Computed values

MgZr3N (Pmmm) was studied in DFT (r2SCAN), where its longest N–X distance (X = first-shell neighbor) equals 2.251 angstrom.

Within DFT (r2SCAN), Ge2N2O (No. 36) (+1% uniaxial strain parallel to [010]) is found to have a longest N–X distance (X = first-shell neighbor) of 1.835 angstrom and an average transverse strain of -0.143 %.

Within DFT (r2SCAN), InScN2 (No. 59) is found to have a longest N–X distance (X = first-shell neighbor) of 2.338 angstrom.

Within DFT (r2SCAN), Al2NP (Pmc21) (-4.5% uniaxial strain along [010]) is found to have a longest N–X distance (X = first-shell neighbor) of 1.972 angstrom and an average transverse strain of 1.220 %.